Task: estimate the PBE result for the (010) surface of TiSi (space group Cmmm) (8.4 Å film).
Answer: average nearest-neighbor distance 2.635 angstrom, film thickness measured between the outermost atomic centers 6.303 angstrom and separation of the closest pair of atoms 2.634 angstrom

Task: estimate the r2SCAN result for the (100) facet of ordered Sc0.75In0.25N (space group I4/mmm) (thickness t = 11.3 Å).
Answer: average nearest-neighbor distance 2.222 angstrom, film thickness measured between the outermost atomic centers 9.198 angstrom and separation of the closest pair of atoms 2.183 angstrom

Task: estimate the r2SCAN result for the (10-10) facet of wurtzite InN (thickness t = 9.3 Å).
Answer: average nearest-neighbor distance 2.099 angstrom, film thickness measured between the outermost atomic centers 7.182 angstrom and separation of the closest pair of atoms 2.045 angstrom

Q: What does PBEsol give for the (11-20) facet of Ag3Pd (space group P-6m2) (thickness t = 4.2 Å)?
A: The average nearest-neighbor distance is 2.726 angstrom, the film thickness measured between the outermost atomic centers is 2.764 angstrom and the separation of the closest pair of atoms is 2.554 angstrom.

Q: What does PBEsol give for the (11-20) surface of MgZn3O4 (space group P3m1) (4.9 Å film)?
A: The average nearest-neighbor distance is 1.899 angstrom, the film thickness measured between the outermost atomic centers is 3.291 angstrom and the separation of the closest pair of atoms is 1.854 angstrom.

Q: What does PBE give for the (100) surface of theta-Al2O3 (space group C2/m) (11.6 Å film)?
A: The average nearest-neighbor distance is 1.807 angstrom, the film thickness measured between the outermost atomic centers is 9.749 angstrom and the separation of the closest pair of atoms is 1.770 angstrom.

Q: What does r2SCAN give for the (010) surface of LaLuY2O6 (space group Cm) (5.5 Å film)?
A: The average nearest-neighbor distance is 2.164 angstrom, the film thickness measured between the outermost atomic centers is 4.517 angstrom and the separation of the closest pair of atoms is 2.010 angstrom.

Task: estimate the PBE result for the (0001) facet of Rh2S3 (space group R-3c) (thickness t = 10.6 Å).
Answer: average nearest-neighbor distance 2.297 angstrom, film thickness measured between the outermost atomic centers 9.241 angstrom and separation of the closest pair of atoms 2.207 angstrom

Task: estimate the PBEsol result for the (100) facet of CoFe3Ni3 (space group Imm2) (thickness t = 3.7 Å).
Answer: average nearest-neighbor distance 2.331 angstrom, film thickness measured between the outermost atomic centers 2.322 angstrom and separation of the closest pair of atoms 2.200 angstrom

Q: What does LDA give for the (100) facet of ordered Hg0.5Zn0.5F2 (space group Cmmm) (thickness t = 14.0 Å)?
A: The average nearest-neighbor distance is 2.043 angstrom, the film thickness measured between the outermost atomic centers is 13.15 angstrom and the separation of the closest pair of atoms is 1.935 angstrom.

Task: estimate the PBEsol result for the (110) surface of beta-Sn (space group I41/amd) (10.3 Å film).
Answer: average nearest-neighbor distance 2.965 angstrom, film thickness measured between the outermost atomic centers 8.077 angstrom and separation of the closest pair of atoms 2.948 angstrom

Task: estimate the PBEsol result for the (100) facet of Al4CuRu (space group I422) (thickness t = 5.9 Å).
Answer: average nearest-neighbor distance 2.485 angstrom, film thickness measured between the outermost atomic centers 4.637 angstrom and separation of the closest pair of atoms 2.467 angstrom

Task: estimate the PBE result for the (010) facet of TaW (space group Cmmm) (thickness t = 18.5 Å).
Answer: average nearest-neighbor distance 2.773 angstrom, film thickness measured between the outermost atomic centers 16.17 angstrom and separation of the closest pair of atoms 2.703 angstrom

Task: estimate the PBEsol result for the (11-20) facet of ordered In0.25Ga0.25Al0.5P (space group R3m) (thickness t = 5.9 Å).
Answer: average nearest-neighbor distance 2.363 angstrom, film thickness measured between the outermost atomic centers 4.659 angstrom and separation of the closest pair of atoms 2.314 angstrom

Task: estimate the PBEsol result for the (001) surface of wulfenite (PbMoO4) (space group I41/a) (9.0 Å film).
Answer: average nearest-neighbor distance 1.900 angstrom, film thickness measured between the outermost atomic centers 7.754 angstrom and separation of the closest pair of atoms 1.742 angstrom

Task: estimate the PBE result for the (10-10) facet of TaW2 (space group P-3m1) (thickness t = 15.8 Å).
Answer: average nearest-neighbor distance 2.695 angstrom, film thickness measured between the outermost atomic centers 14.07 angstrom and separation of the closest pair of atoms 2.549 angstrom

Q: What does PBEsol give for the (11-20) facet of Ge2SSe2Sn (space group P3m1) (thickness t = 4.0 Å)?
A: The average nearest-neighbor distance is 2.527 angstrom, the film thickness measured between the outermost atomic centers is 2.220 angstrom and the separation of the closest pair of atoms is 2.424 angstrom.

Q: What does LDA give for the (001) facet of ordered Ta0.6Nb0.4 (space group C2/m) (thickness t = 5.1 Å)?
A: The average nearest-neighbor distance is 2.686 angstrom, the film thickness measured between the outermost atomic centers is 3.650 angstrom and the separation of the closest pair of atoms is 2.679 angstrom.

Task: estimate the PBEsol result for the (11-20) surface of Li2TaSbO6 (space group R-3) (7.8 Å film).
Answer: average nearest-neighbor distance 1.919 angstrom, film thickness measured between the outermost atomic centers 7.389 angstrom and separation of the closest pair of atoms 1.805 angstrom

Task: estimate the PBE result for the (10-10) facet of AlNi (space group R-3m) (thickness t = 8.7 Å).
Answer: average nearest-neighbor distance 2.403 angstrom, film thickness measured between the outermost atomic centers 7.261 angstrom and separation of the closest pair of atoms 2.351 angstrom

Task: estimate the PBEsol result for the (010) facet of CoFe (space group Cmmm) (thickness t = 4.0 Å).
Answer: average nearest-neighbor distance 2.356 angstrom, film thickness measured between the outermost atomic centers 2.036 angstrom and separation of the closest pair of atoms 2.297 angstrom

Task: estimate the PBE result for the (001) facet of NaCl-type GdN (thickness t = 15.0 Å).
Answer: average nearest-neighbor distance 2.406 angstrom, film thickness measured between the outermost atomic centers 12.34 angstrom and separation of the closest pair of atoms 2.358 angstrom

Task: estimate the PBEsol result for the (110) surface of YScN2 (space group P4/mmm) (7.0 Å film).
Answer: average nearest-neighbor distance 2.251 angstrom, film thickness measured between the outermost atomic centers 4.740 angstrom and separation of the closest pair of atoms 2.164 angstrom

Task: estimate the rVV10 result for a 2D form of CdCl2-type Cl2Co (1-layer-thick film).
Answer: average nearest-neighbor distance 2.456 angstrom, separation of the outermost nuclei along the surface normal 2.690 angstrom and lattice parameter a 3.559 angstrom